Sn2PbTe3 (space group P-3m1, no. 164) by HSE06 hybrid DFT => calculated lowest direct band-gap energy E_dir 0.424 eV
Ga4AlP3As2 (space group R3m) by HSE06 hybrid DFT => calculated lowest direct band-gap energy E_dir 2.140 eV